First-principles data

[rev-vdW-DF2] EtSH adsorbed on bare cubic TaN(100), distorted, not dissociated, surface concentration 0.65E14 cm-2 (remark: the thin slab distorts; the surface is metastable, as it has a lower form): length of the shortest adsorbate-to-surface S-Ta bond = 2.61 Å